Calculated properties

Task: estimate the HSE06 on r2SCAN geometries result for an O atom (bonded to 1 In, 1 Ga and 1 Zn; to 1 In, 1 Ga and 2 Zn without the defect; 2.98 Å from the defect) at an O vacancy (charge +2; the missing O was bonded to 1 In, 1 Ga and 1 Zn; nearest metals In at 2.1 Å, Zn at 2.2 Å, Ga at 2.4 Å, Zn at 2.9 Å and Zn at 3.0 Å) in amorphous InGaZnO4 (remark: such values missed their lab check; a learned potential made the glass).
Answer: oxygen-17 quadrupolar coupling C_Q 5.27 MHz